DFT results

formula	symmetry	method	remark	enthalpy of mixing ΔH_mix from the P3m1 end members BaMgAsH and BaMgSbH [meV atom⁻¹]
Ba₃Mg₃SbAs₂H₃	R3, rhombohedral	r2SCAN+D3(BJ)	doubtful: it includes the strain energy of another functional's geometry	3.666
Ba₃Mg₃Sb₂AsH₃	R3, rhombohedral	HSE06	doubtful: it includes the strain energy of another functional's geometry	2.055